DFT-r2SCAN predicts that Rh2IrPt (R-3m) has a 4d-projected electron count per Rh site in the occupied bands of 8.2, a DOS-weighted average of E − EF over occupied Rh 4d states of -3.09 eV, a 5d-projected electron count per Ir site in the occupied bands of 7.8, a DOS-weighted average of E − EF over occupied Ir 5d states of -3.99 eV, a 5d-projected electron count per Pt site in the occupied bands of 8.9 and a DOS-weighted average of E − EF over occupied Pt 5d states of -3.82 eV.

DFT-r2SCAN gives MnY3S6 (Cmc2_1) a 4d-projected electron count per Y site in the occupied bands of 1.7, a 3d-projected electron count per Mn site in the occupied bands of 5.3, a centroid of the occupied Mn 3d PDOS (E_VBM = 0) of -2.84 eV, a 3p-projected electron count per S site in the occupied bands of 4.8 and a centroid of the occupied S 3p PDOS (E_VBM = 0) of -2.30 eV.